Computed values

elementary step IrF6* → IrF5* + F* on the I-precovered (7.6 per nm²) Si-terminated IrSi(011) surface, axes b < a < c, surface cell area 1.57 nm²
functional: rev-vdW-DF2
remark: the layer rearranges into a higher form than its reference, and a lower one may exist
Ir-F distance in the transition state (breaking bond): 2.64 Å
magnitude of the transition state's imaginary frequency (rigid slab): 44 cm-1
net Bader charge on the adsorbate in the transition state: -2.20 e
zero-point correction to the forward barrier: -0.01 eV